DFT results

formula & symmetry & system & functional & ionization potential [eV] \\
\hline
(110) MgCdGe2As4 surface & I-4, no. 82 & outermost layer As, subsurface CdGe, from the bulk band edges & r²SCAN+rVV10 & 5.25 \\